Simulation summary

crystal & case & method & remark & result \\
\hline
NH-terminated TiN(111) with NH at every N site of the next layer & reaction N-H* + Ti(OiPr)4 → N-Ti(OiPr)3* + iPrOH (first ligand exchange), periodic surface cell, 0.93 nm² & rev-vdW-DF2//r²SCAN+rVV10 & not checked against measurements & adsorption energy before reaction (negative if bound) -1.15 eV; reaction energy (from the separated reactants to the separated products) -0.11 eV; reaction energy (from the separated reactants to the separated products, at the best site found) -0.76 eV; reaction energy (from the separated reactants to the adsorbed products, before desorption) -0.24 eV; desorption energy of the gaseous product 0.13 eV \\
AlN(10-10), with one NH2 on each top Al and one H on each top N & reaction N-H* + AlH3(NMe3) → N-AlH2(NMe3)* + H2 (first ligand exchange), 0.93 nm² cell & rev-vdW-DF2//r²SCAN+rVV10 & not checked against measurements & adsorption energy before reaction (negative if bound) -0.89 eV; reaction energy (from the separated reactants to the separated products, at the best site found) -1.64 eV \\
NH2/NH-terminated β-Si3N4(0001) (6.0 and 6.0 nm⁻², respectively) & reaction N-H* + TiCp(NMe2)3 → N-Ti(C5H5)(NMe2)2* + HNMe2 (first ligand exchange), slab area 1.50 nm² per cell & HSE06-D3(BJ)//r²SCAN+rVV10 & not checked against measurements & adsorption energy before reaction (negative if bound) -0.87 eV; reaction energy (from the separated reactants to the separated products) -0.13 eV; reaction energy (from the separated reactants to the separated products, at the best site found) -0.51 eV; reaction energy (from the separated reactants to the adsorbed products, before desorption) 0.62 eV \\
(2×1)-reconstructed Si(100) carrying one Cl on every dimer atom & etch step Cl(g) → Cl (on its neighbour Si), with none of the surface's bonds parted (the first reaction of Cl• near the C-Si back bond of (*Si)2(*SiCl)CCl; C in place of the reacting Si atom), 1.18 nm^2 surface supercell & HSE06-D3(BJ)//r²SCAN+rVV10 with a ωB97M-V cluster correction & not checked against measurements; without the halogen atom's spin-orbit coupling & adsorption energy before reaction (negative if bound) -0.24 eV \\
Si0.5Ge0.5(100)-(2×1), with one F on each dimer atom & etch step F2(g) → F (on a further Si) + F (on the site's neighbour Ge and a further Ge), with the surface's Ge-Ge parted (the first reaction of F2 near the Si-Ge back bond of (*Ge)2(*GeF)SiF), at a site with one Si that starts bonded to F at 1.59, Ge at 2.38, Ge at 2.39 and Ge at 2.46 Å, 1.22 nm² cell & HSE06-D3(BJ)//r²SCAN+rVV10 & not checked against measurements; one random arrangement of the alloy & adsorption energy before reaction (negative if bound) 0.01 eV; reaction energy (from the separated reactants to the product) -5.06 eV \\
amorphous HfO2 at zero adsorbate coverage & etch step SF6(g) → F (on 1 Hf) + SF5 (on 1 Hf and 1 O) (SF6 breaking its S-F bond), 1.19 nm^2 surface supercell & HSE06-D3(BJ)//r²SCAN+rVV10 & not checked against measurements; one patch of a glass that a learned potential made & adsorption energy before reaction (negative if bound) -0.45 eV; reaction energy (from the separated reactants to the product) -1.94 eV; energy of the same dissociation (from the separated reactants to its lowest product found, which may be bonded otherwise than in the equation) -2.20 eV \\
dimerized Ge(100)-(2×1) with one OH at the same end of every dimer in the row and one H at the opposite end & etch step (*Ge)2(*GeH)Ge(OH) + HF(g) → (*Ge)(*GeH)GeF(OH) + *GeH (HF breaking the Ge-Ge back bond), Ge site (starting bonds O 1.80, Ge 2.44, Ge 2.45, Ge 2.52 Å) whose 2.44 Å bond is broken, cell area 1.28 nm² & HSE06-D3(BJ)//r²SCAN+rVV10 & not checked against measurements & adsorption energy before reaction (negative if bound) -0.75 eV; reaction energy (from the separated reactants to the product) 0.11 eV \\
hydroxyl-terminated hexagonal La2O3(0001) with a surface OH density of 10.0 nm⁻² & reaction O-AlEt2* + H2O → O-AlEt(OH)* + C2H6 (co-reactant's ligand exchange; following O-H* + AlEt3 → O-AlEt2* + C2H6; the grafted Al is bonded to one O and one OH of the surface), periodic surface cell, 1.20 nm² & rev-vdW-DF2//r²SCAN+rVV10 & not checked against measurements & adsorption energy before reaction (negative if bound) -0.70 eV; reaction energy (from the separated reactants to the separated products) -1.32 eV; reaction energy (from the separated reactants to the separated products, at the best site found) -1.93 eV; reaction energy (from the separated reactants to the adsorbed products, before desorption) -1.60 eV; desorption energy of the gaseous product 0.29 eV \\
pristine α-Al2O3(1-102) & etch step *Al + *OH + HCl(g) → *Al-Cl + H2O(g) (HCl turning OH into H2O; once the site has reacted with 1 HCl), supercell cross-section 1.22 nm² & r²SCAN+rVV10 & not checked against measurements & adsorption energy before reaction (negative if bound) -0.62 eV; reaction energy (from the separated reactants to the separated products) 0.99 eV; reaction energy (from the separated reactants to the adsorbed products, before desorption) -0.39 eV \\
OH-terminated α-cristobalite SiO2(101) with 4.9 OH nm⁻² as single silanols & reaction O-InMe2* + H2O2 → O-InMe(OMe)* + H2O (oxidant's insertion; following O-H* + InMe3 → O-InMe2* + CH4; the grafted In is bonded to one O and one OH of the surface), slab area 1.63 nm² per cell & HSE06-D3(BJ)//r²SCAN+rVV10 with a ωB97M-V cluster correction & not checked against measurements & adsorption energy before reaction (negative if bound) -0.86 eV \\
InP(110) at zero adsorbate coverage & etch step CF3I(g) → CF3 (on 1 In) + I (on 1 P) (CF3I breaking its C-I bond), 1.47 nm^2 surface supercell & ωB97M-V//r²SCAN+rVV10 & not checked against measurements & adsorption energy before reaction (negative if bound) -0.59 eV; reaction energy (from the separated reactants to the product) -0.73 eV \\
LaCl3 (10-10) & ligand transfer Cl* + Hhfac → hfac* + HCl, which hands hfac to a top La atom (originally bonded to 8 Cl), 1.96 nm^2 surface supercell & r²SCAN+rVV10 & not checked against measurements & adsorption energy before reaction (negative if bound) -0.98 eV; reaction energy (from the separated reactants to the separated products) -0.20 eV; reaction energy (from the separated reactants to the adsorbed products, before desorption) -0.44 eV; desorption energy of the gaseous product 0.24 eV \\
monolayer WSe2 & etch step Cl2(g) → Cl (held as an anion, near the surface but with no covalent bond to it) + Cl (on 1 Se) (Cl2 breaking its Cl-Cl bond), supercell cross-section 1.51 nm² & HSE06-D3(BJ)//r²SCAN+rVV10 & not checked against measurements & adsorption energy before reaction (negative if bound) -0.34 eV; reaction energy (from the separated reactants to the product) 0.78 eV \\
otherwise clean GaN(10-10) & reaction SiH4(g) + NH2* → NH(SiH3)* + H2(g) (exchange with a surface group; the molecule's Si atom gives one of its own H atoms to the leaving group, and takes the surface's) at a surface Ga atom, a neighbouring N bears H, 1.32 nm² cell & rev-vdW-DF2//r²SCAN+rVV10 & not checked against measurements; the reference surface relaxed to a lower form; the surface rearranged as it relaxed & adsorption energy before reaction (negative if bound) -0.38 eV \\
fluorinated bixbyite In2O3(111) with 3.4 F/nm² & ligand transfer F* + AlCl(CH3)2 → CH3* + AlFCl(CH3), which hands CH3 to a top In atom (originally bonded to 3 O and 3 F), 1.78 nm^2 surface supercell & ωB97M-V//r²SCAN+rVV10 & not checked against measurements; the reagent may bind far more strongly at the surface's O & adsorption energy before reaction (negative if bound) -2.33 eV \\
bare NiO(100) & etch step *Ni + *OH + HF(g) → *Ni-F + H2O(g) (HF turning OH into H2O; once the site has reacted with 1 HF), 1.38 nm² cell & rev-vdW-DF2//r²SCAN+rVV10 & not checked against measurements; no Hubbard U & adsorption energy before reaction (negative if bound) -1.05 eV; reaction energy (from the separated reactants to the separated products) 0.43 eV \\
amorphous Si2N2O with surface concentrations [NH2] = 1.7 nm⁻², [OH] = 3.4 nm⁻² and [NH] = 3.4 nm⁻² & etch step (*N)(*O)2SiF + HF(g) → (*N)(*O)SiF2 + *OH (HF breaking the Si-O back bond), Si bound before reaction to one F (1.59 Å), two O (1.62 and 1.62 Å) and one N (1.70 Å), of which the 1.62 Å bond breaks, 1.18 nm² in-plane cell & r²SCAN+rVV10 & not checked against measurements; one patch of a glass that a learned potential made; one site of one small amorphous model; the surface is metastable, as it has a lower form & adsorption energy before reaction (negative if bound) -0.83 eV; reaction energy (from the separated reactants to the product, at the best site found) -0.51 eV \\
uncovered Mo(110) surface & reaction Cu(acac)2 → Cu(acac)* + acac* (dissociative adsorption), periodic surface cell, 1.12 nm² & RPBE//r²SCAN+rVV10 & not checked against measurements; a bond of the adsorbed molecule has already changed & adsorption energy before reaction (negative if bound) -1.16 eV \\